{"compound": "rhombohedral BiScTe₃", "space_group": "R3m, no. 160", "method": "r2SCAN+rVV10", "root-mean-square displacement of Bi along one axis at 298 K [angstrom]": 0.115, "root-mean-square displacement of Sc along one axis at 298 K [angstrom]": 0.102, "root-mean-square displacement of Te along one axis at 298 K [angstrom]": 0.103}
{"compound": "hexagonal MoO₃", "space_group": "P6₃, no. 173", "method": "r²SCAN", "root-mean-square displacement of Mo along one axis at 298 K [angstrom]": 0.068, "root-mean-square displacement of O along one axis at 298 K [angstrom]": 0.089}
{"compound": "monoclinic GePO₃F", "space_group": "P2₁/c, no. 14", "method": "r2SCAN+rVV10", "root-mean-square displacement of Ge along one axis at 298 K [angstrom]": 0.116, "root-mean-square displacement of P along one axis at 298 K [angstrom]": 0.101, "root-mean-square displacement of O along one axis at 298 K [angstrom]": 0.126, "root-mean-square displacement of F along one axis at 298 K [angstrom]": 0.146}
{"compound": "Cu2ZnSiTe2Se2", "space_group": "C2", "method": "r²SCAN", "root-mean-square displacement of Cu along one axis at 298 K [angstrom]": 0.126, "root-mean-square displacement of Zn along one axis at 298 K [angstrom]": 0.117, "root-mean-square displacement of Si along one axis at 298 K [angstrom]": 0.092, "root-mean-square displacement of Te along one axis at 298 K [angstrom]": 0.096, "root-mean-square displacement of Se along one axis at 298 K [angstrom]": 0.097}
{"compound": "tetragonal CaAg₂F₈", "space_group": "I422, no. 97", "method": "r²SCAN", "root-mean-square displacement of Ag along one axis at 298 K [angstrom]": 0.105, "root-mean-square displacement of Ca along one axis at 298 K [angstrom]": 0.106, "root-mean-square displacement of F along one axis at 298 K [angstrom]": 0.142}
{"compound": "tetragonal Be₂SnGeAs₄", "space_group": "I4̄, no. 82", "method": "r²SCAN", "root-mean-square displacement of Be along one axis at 298 K [angstrom]": 0.095, "root-mean-square displacement of Sn along one axis at 298 K [angstrom]": 0.083, "root-mean-square displacement of Ge along one axis at 298 K [angstrom]": 0.081, "root-mean-square displacement of As along one axis at 298 K [angstrom]": 0.081}
{"compound": "monoclinic MoOF₃", "space_group": "Cm, no. 8", "method": "r2SCAN+U+rVV10", "root-mean-square displacement of Mo along one axis at 298 K [angstrom]": 0.072, "root-mean-square displacement of O along one axis at 298 K [angstrom]": 0.094, "root-mean-square displacement of F along one axis at 298 K [angstrom]": 0.117}
{"compound": "monoclinic SrCu₂GeS₄", "space_group": "C2, no. 5", "method": "r²SCAN", "root-mean-square displacement of Sr along one axis at 298 K [angstrom]": 0.117, "root-mean-square displacement of Cu along one axis at 298 K [angstrom]": 0.154, "root-mean-square displacement of Ge along one axis at 298 K [angstrom]": 0.096, "root-mean-square displacement of S along one axis at 298 K [angstrom]": 0.108}
{"compound": "Y(CH3ON)2(HCO2)3", "space_group": "C2", "method": "r²SCAN", "root-mean-square displacement of N along one axis at 298 K [angstrom]": 0.174, "root-mean-square displacement of H along one axis at 298 K [angstrom]": 0.253, "root-mean-square displacement of Y along one axis at 298 K [angstrom]": 0.094, "root-mean-square displacement of C along one axis at 298 K [angstrom]": 0.142, "root-mean-square displacement of O along one axis at 298 K [angstrom]": 0.145}
{"compound": "monoclinic BeGeAsP", "space_group": "Cc, no. 9", "method": "r²SCAN", "root-mean-square displacement of Be along one axis at 298 K [angstrom]": 0.088, "root-mean-square displacement of Ge along one axis at 298 K [angstrom]": 0.075, "root-mean-square displacement of As along one axis at 298 K [angstrom]": 0.074, "root-mean-square displacement of P along one axis at 298 K [angstrom]": 0.075}
{"compound": "rhombohedral InGa₄Sb₅", "space_group": "R3m, no. 160", "method": "r2SCAN+rVV10", "root-mean-square displacement of In along one axis at 298 K [angstrom]": 0.133, "root-mean-square displacement of Ga along one axis at 298 K [angstrom]": 0.113, "root-mean-square displacement of Sb along one axis at 298 K [angstrom]": 0.110}
{"compound": "GaAlP2", "space_group": "P-4m2", "method": "r²SCAN", "root-mean-square displacement of Ga along one axis at 298 K [angstrom]": 0.083, "root-mean-square displacement of Al along one axis at 298 K [angstrom]": 0.082, "root-mean-square displacement of P along one axis at 298 K [angstrom]": 0.078}